Computed values

At the HSE level, W incorporated on the Hf site (W_Hf) in non-crystalline Al0.25Hf0.125O0.625 (site average) (remark: this method failed its lab check; a learned potential made the glass) shows a U_eff (q = +1) of 0.95 eV and a U_eff (q = 0) of 1.11 eV.